Calculated properties

1. wurtzite AlN (space group P63mc, #186), defect pair of S incorporated on the N sublattice and Li incorporated on the Al sublattice (S_{N}–Li_{Al}), charge +1, spin 1, about Cs symmetry, nucleus: N with 4 Al at 1.88 to 1.90 Å, 2.91 Å from the atom with the most spin, mean of 2 alike: PBEsol on HSE06 geometries ¹⁴N Fermi contact hyperfine constant 0.98 MHz, axial part b of the ¹⁴N hyperfine interaction (A∥ = a_iso + 2b) 1.63 MHz, ¹⁴N quadrupole coupling constant e²qQ/h 0.23 MHz, net spin within the atom's Voronoi cell 0.060 electrons